At the HSE06 hybrid DFT level, MoMnF₅ (C2/c) shows a largest spin moment on one atom of 4.644 μB. At the HSE06 hybrid DFT level, AsSeF (P63mc) shows a calculated band gap of 2.5 eV. According to ωB97X, cinnabar CdTe (P3121) (remark: doubtful) has a calculated smallest direct gap of 5.530 eV. When CdTe (F-43m) is measured, the band gap is 1.45 eV (298 K). At the r2SCAN meta-GGA level, Co2Fe5Ni5 (C2/m) shows a volume of 11 Å³/atom.